Computed values

Crystal  Space group  System  Theory  Result
CoMoO3(SeO3)·H2O  P-1  -  derived from harmonic phonons (r2SCAN+U, with PBEsol+U's Born charges)  r2SCAN+U lattice heat capacity per unit volume at 298 K in the harmonic approximation 2.44 MJ/(m³·K)
Co1 Hf1 Sn1  P-62m  -  r2SCAN  shear modulus 79 GPa; modulus of elasticity 202 GPa
CaPd4As2  P42/mnm  (201) surface  r2SCAN  work function Φ 4.26 eV
MgIn2SiP4  I-4  -  G0W0 with spin-orbit coupling  calculated E_gap 2.23 eV